Simulation summary

| formula | symmetry | case | method | remark | result |
|---|---|---|---|---|---|
| Mo5 Ta6 W1 | C2/m, no. 12 | - | PBEsol | - | lattice constant a 7.831 Å; lattice constant b 13.56 Å; lattice constant c 4.524 Å |
| Mg3 Y1 Zn3 | P6_3/m, no. 176 | - | r²SCAN | - | lattice constant a 8.428 Å; lattice constant c 4.550 Å; density 4.247 g/cm³; mean distance to the nearest neighbour 2.761 Å; shortest distance between two atoms 2.720 Å |
| As2 Mg2 Zn1 | P3m1, no. 156 | Au_{Mg} center (6-fold site), 1-in-12 replacement | r²SCAN | - | lattice constant a 4.145 Å; lattice constant c 6.814 Å; mean distance from the doped site to its 6 nearest neighbours 2.643 Å; change in volume per atom 1.600 % |
| Au1 La2 Li1 O2 Se2 | P-4m2, no. 115 | - | HSE06 | - | lattice constant a 4.110 Å; lattice constant c 9.124 Å; density 7.238 g/cm³; mean distance to the nearest neighbour 2.517 Å; mean distance from Au to its 8 nearest neighbours 2.780 Å |
| Sc3InAl2N6 | C2/m | - | r²SCAN | - | lattice constant a 13.45 Å; lattice constant b 3.123 Å; lattice constant c 6.199 Å |
| ilmenite-type ZnSnO3 | R-3 | Mo substituting for Zn, 1 in 8 | r²SCAN | - | lattice constant a 5.335 Å; lattice constant c 14.15 Å; mean distance from the doped site to its 6 nearest neighbours 2.134 Å; change in volume per atom 1.981 % |
| Fe4 Sn2 U1 | P4_2/mnm, no. 136 | - | PBEsol | doubtful | lattice constant a 7.096 Å; lattice constant c 4.447 Å; density 10.37 g/cm³; mean distance to the nearest neighbour 2.478 Å; shortest distance between two atoms 2.331 Å |
| Pb5 S3 Se1 Te1 | Imm2, no. 44 | - | r²SCAN | - | lattice constant a 4.320 Å; lattice constant b 6.165 Å; lattice constant c 21.68 Å |
| Ag1 La1 Se1 Te1 | P2_1/c, no. 14 | Co_{Ag} center, 25% Co doping | HSE06 | - | lattice constant a 6.802 Å; lattice constant b 7.976 Å; lattice constant c 7.853 Å; mean distance from the doped site to its 5 nearest neighbours 2.698 Å; change in volume per atom -1.435 % |
| BaAuZn2Ga | I4mm | - | PBEsol | - | lattice constant a 4.558 Å; lattice constant c 10.35 Å |
| Co1 O7 P2 | C2, no. 5 | Cl_{O} center (site 1 of 4), 1-in-21 replacement | r²SCAN | - | lattice constant a 6.745 Å; lattice constant b 7.848 Å; lattice constant c 4.524 Å; mean distance from the doped site to its 2 nearest neighbours 2.162 Å; change in volume per atom 4.215 % |
| Co1 Mn1 Ru1 V1 | F-43m, no. 216 | - | r²SCAN | - | lattice constant a 5.888 Å; density 8.653 g/cm³; mean distance to the nearest neighbour 2.549 Å; shortest distance between two atoms 2.549 Å |